Calculated properties

[PBEsol on HSE06 geometries] wurtzite GaN (P63mc), Cd on Ga's site next to Zn on Ga's site, charge -1, spin 1/2, about C1 symmetry, nucleus: Ga with 4 N at 1.91 to 1.95 Å, 1.91 Å from the atom with the most spin (remark: the isotropic part lacks core polarization): isotropic ⁶⁹Ga hyperfine coupling a = -55.2 MHz, axial ⁶⁹Ga hyperfine coupling b (A∥ = a + 2b) = -1.76 MHz
[PBEsol on HSE06 geometries] beta-Ga₂O₃, Zn–Al defect pair (Zn_Ga–Al_Ga), charge 0, spin 1/2, on the Ga site with 4 O at a mean 1.84 Å and the Ga site with 6 O at a mean 2.00 Å, about C1 symmetry, nucleus: Ga with 6 O at 1.93 to 2.09 Å, 3.43 Å from the atom with the most spin (remark: the isotropic part lacks core polarization): isotropic ⁶⁹Ga hyperfine coupling a = -18.0 MHz, axial ⁶⁹Ga hyperfine coupling b (A∥ = a + 2b) = 0.34 MHz